DFT results

With rev-vdW-DF2, we obtain for ZrInAl2 (I-4m2) a V/N of 19 Å^3/atom. With OFR2, we obtain for TiSn2S3Se3 (R3) a calculated minimum direct energy gap of 0.625 eV. Calculations on Ba2InO3Cl (P4/nmm) with GGA-PBEsol (remark: without LO-TO splitting) yield a highest-frequency Γ mode without LO–TO splitting of 567 cm-1. With r2SCAN+D3(BJ)+SOC, we obtain for TiMoN2 (Amm2) an average DOS within approximately ±0.2 eV of the Fermi level of 0.220 states/eV per atom. Calculations on InAlB2As4 (Pmm2) with GGA-PBEsol yield a bulk modulus B_0 of 89 GPa. Calculations on ordered InP0.8Sb0.2 (Cm) with HSE yield a calculated minimum direct energy gap of 0.736 eV. With TM, we obtain for HfOsP (P-62m) an average DOS within approximately ±0.2 eV of the Fermi level of 0.571 states/eV per atom. With B3PW91, we obtain for MgSnP2O8 (C2/m) a calculated minimum direct energy gap of 5.248 eV. Calculations on BaSbH (R3m) with LDA yield a V/N of 28 Å^3/atom. Calculations on KLiMg3O4 (Cm) with HISS yield a lowest zone-center optical phonon frequency (negative if imaginary) of 112.4 cm-1. With GGA-PBEsol, we obtain for Ca4Al3GaAs4O4 (P1) a V/N of 19 Å^3/atom. Calculations on TiRh5 (Cmmm) (at 5 GPa) with PET-MAD-S 1.6 (machine-learned potential) (remark: without LO-TO splitting) yield a highest-frequency Γ mode without LO–TO splitting of 256 cm-1. Calculations on Ba2MgSe2I2 (I4/mmm) with GGA-PBEsol yield a V/N of 33 Å^3/atom. Calculations on Si2GeSn (P3m1) with OFR2 yield a calculated band-gap energy of 0.0 eV. Calculations on BeZnSe2 (Pmc21) with MN12-L yield a calculated band-gap energy of 2.9 eV. With HSE, we obtain for Sc2Zn2Sn (Cmmm) an E_form of -0.5 eV/atom. With HSE, we obtain for ordered Sn0.5Ge0.5S2 (Pc) (remark: doubtful: it includes the strain energy of another functional's geometry) a formation energy referenced to the Pna21 phases of SnS2 and GeS2 of -5.073 meV per atom. Calculations on Sr2LaTaSe6 (R-3) with GGA-PBEsol yield a V/N of 29 Å^3/atom. With GGA-PBEsol, we obtain for MgAu2Ga (P4/mmm) (remark: without LO-TO splitting) a highest-frequency Γ mode without LO–TO splitting of 237 cm-1. Calculations on CrAlS3 (Cmc21) with LDA yield an electron band mass of 0.95 m_0. Calculations on SrHfNb2O8 (P-3m1) with GGA-PBEsol yield an E_form of -2.9 eV/atom. With r²SCAN, we obtain for Pt4SnSi3S4 (P1) a mass density of 8.956 g/cc, an average nearest-neighbor distance ⟨d_NN⟩ of 2.323 angstrom, an a-axis lattice constant of 5.855 angstrom, a lattice parameter b of 5.901 angstrom, a c of 5.967 angstrom and an average distance d_avg from Si to the 4 nearest atoms of 2.363 angstrom. With GGA-PBEsol, we obtain for LaZrBiO6 (P312) (remark: without LO-TO splitting) a highest-frequency Γ mode without LO–TO splitting of 615 cm-1. Calculations on AgCuGa2Se4 (I-4) (at 4 GPa) with HSE yield a calculated band-gap energy of 1.5 eV. With r²SCAN, we obtain for NaAuF6 (R-3) (remark: doubtful) an electron band mass of 2.41 m_0. With r2SCAN+D3(BJ)-ATM, we obtain for ordered Hf0.25Zr0.75O2 (P1) (remark: doubtful: it includes the strain energy of another functional's geometry) an E_form of -3.8 eV/atom. Calculations on MoIr3 (Pm-3m) with MS-B86bl yield a calculated band-gap energy of 0.0 eV. With GGA-PBEsol, we obtain for SrPb3S4 (Pm-3m) an electron band mass of 0.12 m_0. Calculations on TiSiO4 (Cmmm) (at 10 GPa) with HSE yield a calculated minimum direct energy gap of 2.700 eV. With r²SCAN, we obtain for Nb2MoCo (P4/mmm) (+3.6% uniaxial strain along [001], other dimensions held) an average DOS within approximately ±0.2 eV of the Fermi level of 0.654 states/eV per atom, an average electron speed at the Fermi level of 3.744 10⁵ m/s, a DOS spin polarization near E_F of 48.44 %, a highest spin magnetic moment among all atomic sites of 1.657 μB, an energy difference ΔE with respect to the unstrained lattice of 19.48 meV per atom and a uniaxial tensile stress (negative in compression) of 10.49 GPa. Calculations on ScZrSnN (P63mc) with MS2 yield an average DOS within approximately ±0.2 eV of the Fermi level of 0.387 states/eV per atom. Calculations on NiGe (Pm-3m) with AM05 yield an average DOS within approximately ±0.4 eV of the Fermi level of 0.507 states/eV per atom.